crystal & case & functional & remark & result \\
\hline
Se2 W1 & lattice Se atom given an initial recoil energy, 2H polytype, coordinated by 3 W, 150-atom supercell, T = 0 K, r2SCAN+rVV10 lattice parameters, recoil direction about 3° from [000-1] and 128° from the direction to a bonded neighbor, impact parameter 0.2 Å with the W atom 4.9 Å ahead, single trajectory at a recoil energy of 46.9 eV & r2SCAN molecular dynamics & - & PKA displacement magnitude Δr(t = 61.81 fs) 3.05 angstrom; PKA displacement magnitude Δr(t = 91.16 fs) 2.40 angstrom; PKA displacement magnitude Δr(t = 137.36 fs) 1.70 angstrom; PKA displacement magnitude Δr(t = 205.96 fs) 0.59 angstrom; PKA displacement magnitude Δr(t = 310.37 fs) 0.23 angstrom; PKA displacement magnitude Δr(t = 465.27 fs) 0.54 angstrom \\
WS2 & recoiling S atom, 2H polytype, bonded to 3 W, 150-atom cell at 0 K, at r2SCAN+rVV10's lattice, kicked about 3° off [10-10], 65° from pointing at a bonded neighbour, on a line that passes 1.4 Å from the W atom 3.7 Å ahead, one trajectory after a recoil of 24.8 eV & r2SCAN molecular dynamics & may be off, as a trajectory didn't conserve energy well & PKA displacement magnitude Δr(t = 3.7 fs) 0.45 angstrom; PKA displacement magnitude Δr(t = 5.6 fs) 0.67 angstrom; PKA displacement magnitude Δr(t = 8.55 fs) 1.01 angstrom; PKA displacement magnitude Δr(t = 11.68 fs) 1.34 angstrom; PKA displacement magnitude Δr(t = 17.4 fs) 1.89 angstrom; PKA displacement magnitude Δr(t = 27.4 fs) 2.65 angstrom \\